DFT results

GdFeO3-type BiRhO3 was studied in r2SCAN, where its one-dimensional rms displacement of Bi atoms at 298 K equals 0.079 Å, its one-dimensional rms displacement of Rh atoms at 298 K equals 0.056 Å and its one-dimensional rms displacement of O atoms at 298 K equals 0.092 Å.
Within r2SCAN+U+rVV10, FeBr3 (space group R-3) is found to have a one-dimensional rms displacement of Fe atoms at 298 K of 0.127 Å and a one-dimensional rms displacement of Br atoms at 298 K of 0.135 Å.
ZnFeIrO6 (space group P-31c) was studied in r2SCAN+U, where its one-dimensional rms displacement of Zn atoms at 298 K equals 0.092 Å, its one-dimensional rms displacement of Fe atoms at 298 K equals 0.076 Å, its one-dimensional rms displacement of Ir atoms at 298 K equals 0.068 Å and its one-dimensional rms displacement of O atoms at 298 K equals 0.084 Å.
Within r2SCAN, AgMnSnSe4 (space group Imma) is found to have a one-dimensional rms displacement of Ag atoms at 298 K of 0.142 Å, a one-dimensional rms displacement of Mn atoms at 298 K of 0.113 Å, a one-dimensional rms displacement of Sn atoms at 298 K of 0.118 Å and a one-dimensional rms displacement of Se atoms at 298 K of 0.115 Å.
Within r2SCAN, Mn2Ga5 (space group P4/mbm) is found to have a one-dimensional rms displacement of Mn atoms at 298 K of 0.076 Å and a one-dimensional rms displacement of Ga atoms at 298 K of 0.086 Å.
Within r2SCAN, Cu2InAlSe4 (space group I-4) is found to have a one-dimensional rms displacement of Cu atoms at 298 K of 0.135 Å, a one-dimensional rms displacement of In atoms at 298 K of 0.108 Å, a one-dimensional rms displacement of Al atoms at 298 K of 0.100 Å and a one-dimensional rms displacement of Se atoms at 298 K of 0.100 Å.
Ti2Ge3Si (space group Pmma) was studied in r2SCAN, where its one-dimensional rms displacement of Ti atoms at 298 K equals 0.065 Å, its one-dimensional rms displacement of Ge atoms at 298 K equals 0.072 Å and its one-dimensional rms displacement of Si atoms at 298 K equals 0.072 Å.
Within r2SCAN+U, CsMnF4 (space group P4/n) is found to have a one-dimensional rms displacement of Cs atoms at 298 K of 0.144 Å, a one-dimensional rms displacement of Mn atoms at 298 K of 0.091 Å and a one-dimensional rms displacement of F atoms at 298 K of 0.146 Å.
PdPtTeO6 (space group P-31c) was studied in r2SCAN, where its one-dimensional rms displacement of Pd atoms at 298 K equals 0.065 Å, its one-dimensional rms displacement of Pt atoms at 298 K equals 0.054 Å, its one-dimensional rms displacement of Te atoms at 298 K equals 0.056 Å and its one-dimensional rms displacement of O atoms at 298 K equals 0.077 Å.
Within r2SCAN, Ca3GeN3 (space group R-3) is found to have a one-dimensional rms displacement of Ca atoms at 298 K of 0.080 Å, a one-dimensional rms displacement of Ge atoms at 298 K of 0.065 Å and a one-dimensional rms displacement of N atoms at 298 K of 0.083 Å.
CaMn4Al8 (space group I4/mmm) was studied in r2SCAN, where its one-dimensional rms displacement of Ca atoms at 298 K equals 0.083 Å, its one-dimensional rms displacement of Mn atoms at 298 K equals 0.070 Å and its one-dimensional rms displacement of Al atoms at 298 K equals 0.083 Å.
Within r2SCAN, CaB2O4(I) is found to have a one-dimensional rms displacement of Ca atoms at 298 K of 0.088 Å, a one-dimensional rms displacement of B atoms at 298 K of 0.086 Å and a one-dimensional rms displacement of O atoms at 298 K of 0.103 Å.
Within r2SCAN, NaBaAlS3 (space group Pnma) is found to have a one-dimensional rms displacement of Na atoms at 298 K of 0.175 Å, a one-dimensional rms displacement of Ba atoms at 298 K of 0.111 Å, a one-dimensional rms displacement of Al atoms at 298 K of 0.105 Å and a one-dimensional rms displacement of S atoms at 298 K of 0.116 Å.
CuSiAsS (space group R3m) was studied in r2SCAN, where its one-dimensional rms displacement of Cu atoms at 298 K equals 0.112 Å, its one-dimensional rms displacement of Si atoms at 298 K equals 0.082 Å, its one-dimensional rms displacement of As atoms at 298 K equals 0.079 Å and its one-dimensional rms displacement of S atoms at 298 K equals 0.091 Å.
Ba7Br2Cl12 (space group P-6) was studied in r2SCAN+rVV10, where its one-dimensional rms displacement of Ba atoms at 298 K equals 0.126 Å, its one-dimensional rms displacement of Br atoms at 298 K equals 0.190 Å and its one-dimensional rms displacement of Cl atoms at 298 K equals 0.132 Å.
YRhTe (space group F-43m) was studied in r2SCAN, where its one-dimensional rms displacement of Y atoms at 298 K equals 0.074 Å, its one-dimensional rms displacement of Rh atoms at 298 K equals 0.083 Å and its one-dimensional rms displacement of Te atoms at 298 K equals 0.073 Å.
Si2BP (space group I-42d) was studied in r2SCAN, where its one-dimensional rms displacement of Si atoms at 298 K equals 0.065 Å, its one-dimensional rms displacement of B atoms at 298 K equals 0.068 Å and its one-dimensional rms displacement of P atoms at 298 K equals 0.063 Å.
Rb4MnBr6 (space group R-3c) was studied in r2SCAN+U+rVV10, where its one-dimensional rms displacement of Rb atoms at 298 K equals 0.169 Å, its one-dimensional rms displacement of Mn atoms at 298 K equals 0.134 Å and its one-dimensional rms displacement of Br atoms at 298 K equals 0.151 Å.
CsFe2Se3 (space group Cmcm) was studied in r2SCAN+rVV10, where its one-dimensional rms displacement of Cs atoms at 298 K equals 0.151 Å, its one-dimensional rms displacement of Fe atoms at 298 K equals 0.118 Å and its one-dimensional rms displacement of Se atoms at 298 K equals 0.131 Å.
Ca2Zn2P3 (space group C2/m) was studied in r2SCAN, where its one-dimensional rms displacement of Ca atoms at 298 K equals 0.093 Å, its one-dimensional rms displacement of Zn atoms at 298 K equals 0.098 Å and its one-dimensional rms displacement of P atoms at 298 K equals 0.085 Å.
Within r2SCAN+rVV10, Ba2ZrTe2S2 (space group I4/mmm) is found to have a one-dimensional rms displacement of Ba atoms at 298 K of 0.111 Å, a one-dimensional rms displacement of Zr atoms at 298 K of 0.091 Å, a one-dimensional rms displacement of Te atoms at 298 K of 0.110 Å and a one-dimensional rms displacement of S atoms at 298 K of 0.111 Å.
Within r2SCAN, o-Zr3N4 is found to have a one-dimensional rms displacement of Zr atoms at 298 K of 0.063 Å and a one-dimensional rms displacement of N atoms at 298 K of 0.069 Å.
Within r2SCAN, GaTi4N3 (space group P6_3/mmc) is found to have a one-dimensional rms displacement of Ga atoms at 298 K of 0.081 Å, a one-dimensional rms displacement of Ti atoms at 298 K of 0.053 Å and a one-dimensional rms displacement of N atoms at 298 K of 0.057 Å.
CaBiO3 (space group R3) was studied in r2SCAN, where its one-dimensional rms displacement of Ca atoms at 298 K equals 0.084 Å, its one-dimensional rms displacement of Bi atoms at 298 K equals 0.074 Å and its one-dimensional rms displacement of O atoms at 298 K equals 0.096 Å.